- AlN(10-10), with one NH2 on each top Al and one H on each top N, after replacing 6.5 NH2 per nm² by Br, 0.93 nm² cell: r2SCAN+rVV10 avg. Bader partial charge, added Br on 1 Al -0.79 e, mean Br-Al bond length for added Br bonded to 1 Al 2.292 Å
- pristine bixbyite Y<sub>2</sub>O<sub>3</sub>(111) after O-to-S substitution at 9.3 sites per nm², A = 1.94 nm² per surface cell: r2SCAN+rVV10 (remark: a rebuilt layer, which a real surface needn't reach) avg. Bader partial charge, added S on 3 Y -1.33 e, mean S-Y bond length for added S bonded to 3 Y 2.678 Å
- H-adsorbed β-Si<sub>3</sub>N<sub>4</sub>(0001) (rearranged, initially bare, 18.7 atoms/nm²), A = 1.50 nm² per surface cell: r2SCAN+rVV10 (remark: a rebuilt layer, which a real surface needn't reach) avg. Bader partial charge, added H on 1 Si -0.72 e, mean H-Si bond length for added H bonded to 1 Si 1.484 Å
- O adsorbed on clean Pd(111), coverage 7.6 nm⁻², A = 0.79 nm² per surface cell: r2SCAN+rVV10 (remark: a rebuilt layer, which a real surface needn't reach; its electronic state is in doubt; r2SCAN+rVV10's magnetism here may be an artefact) avg. Bader partial charge, added O on 3 Pd -0.75 e, mean O-Pd bond length for added O bonded to 3 Pd 1.970 Å
- N adsorbed on clean Al(100), coverage 6.3 nm⁻², A = 1.27 nm² per surface cell: r2SCAN+rVV10 (remark: a rebuilt layer, which a real surface needn't reach) avg. Bader partial charge, added N on 3 Al -2.44 e, mean N-Al bond length for added N bonded to 3 Al 1.828 Å
- HBr-treated amorphous Al<sub>2</sub>O<sub>3</sub> (bare before treatment, 9.9 HBr/nm² adsorbed), A = 1.11 nm² per surface cell: r2SCAN+rVV10 (remark: a rebuilt layer, which a real surface needn't reach; one patch of a glass that a learned potential made) avg. Bader partial charge, added Br on 1 Al -0.78 e, mean Br-Al bond length for added Br bonded to 1 Al 2.296 Å
- initially bare NbN(100) in which 5.2 N per nm² have been substituted by O, A = 0.78 nm² per surface cell: r2SCAN+rVV10 (remark: the slab may be too thin) avg. Bader partial charge, added O on 1 Nb -0.91 e, mean O-Nb bond length for added O bonded to 1 Nb 1.698 Å
- germanium (111), monolayer hydrogen-terminated (one H per top Ge atom), after 7.2 H per nm² are replaced by chlorine, A = 1.25 nm² per surface cell: r2SCAN+rVV10 avg. Bader partial charge, added Cl on 1 Ge -0.51 e, mean Cl-Ge bond length for added Cl bonded to 1 Ge 2.154 Å
- initially bare 4H-SiC(11-20), after adsorbing 7.5 HF per nm², 1.07 nm² cell: r2SCAN+rVV10 avg. Bader partial charge, added H on 1 C 0.09 e, mean H-C bond length for added H bonded to 1 C 1.097 Å
- In<sub>0.5</sub>Ga<sub>0.5</sub>As (110) surface, bare before adsorption, with 1.4 × 10¹⁴ Cl atoms/cm² adsorbed, A = 1.46 nm² per surface cell: r2SCAN+rVV10 (remark: a rebuilt layer, which a real surface needn't reach; the alloy is an ordered stand-in) mean Bader charge of added Cl bonded to 1 Ga and 1 In -0.67 e, mean length of the Cl–Ga bonds of added Cl bonded to 1 Ga and 1 In 2.378 Å, average Cl–In bond distance of added Cl atoms bonded to 1 Ga and 1 In 2.756 Å
- tetragonal SrTiO<sub>3</sub>(001) with TiO<sub>2</sub> termination, initially bare, after uptake of 9.9 HF/nm², A = 1.21 nm² per surface cell: r2SCAN+rVV10 (remark: a rebuilt layer, which a real surface needn't reach) avg. Bader partial charge, added F on 1 Ti -0.70 e, mean F-Ti bond length for added F bonded to 1 Ti 1.846 Å
- amorphous Si<sub>2</sub>N<sub>2</sub>O (1.7 NH<sub>2</sub>, 3.4 OH, 3.4 NH per nm²) with 0.8 HF per nm² adsorbed, A = 1.18 nm² per surface cell: r2SCAN+rVV10 (remark: a rebuilt layer, which a real surface needn't reach; one patch of a glass that a learned potential made; the starting surface has a lower form) avg. Bader partial charge, added H on 1 N 0.44 e, mean H-N bond length for added H bonded to 1 N 1.014 Å
- GaN(0001) with a 3/4 ratio of F to top-layer Ga, after replacement of 5.7 N per nm² with 3 F per N, A = 1.05 nm² per surface cell: r2SCAN+rVV10 (remark: a rebuilt layer, which a real surface needn't reach; the polar slab has an unscreened field) average Bader charge of added F bonded to 2 Ga, at least one of which lies more than 0.6 Å above it -0.76 e, mean bonded F–Ga interatomic distance for introduced fluorine (coordinated by 2 Ga, at least one exceeding its height by more than 0.6 Å) 1.926 Å
- ZrN(100), bare before modification, with each of 4.8 N per nm² replaced by 2 O, A = 0.84 nm² per surface cell: r2SCAN+rVV10 (remark: a rebuilt layer, which a real surface needn't reach) avg. Bader partial charge, added O on 2 Zr -1.25 e, mean O-Zr bond length for added O bonded to 2 Zr 1.988 Å
- initially bare rutile SnO2(110), after replacing 4.7 O per nm² by S, A = 1.29 nm² per surface cell: r2SCAN+rVV10 (remark: sensitive to the slab's thickness) avg. Bader partial charge, added S on 3 Sn -0.86 e, mean S-Sn bond length for added S bonded to 3 Sn 2.568 Å
- α-quartz SiO2(10-10) with 7.6 vicinal silanols per nm², after adsorbing 6.1 HCl per nm², A = 1.31 nm² per surface cell: r2SCAN+rVV10 avg. Bader partial charge, added H on 1 Cl 0.38 e, mean H-Cl bond length for added H bonded to 1 Cl 1.319 Å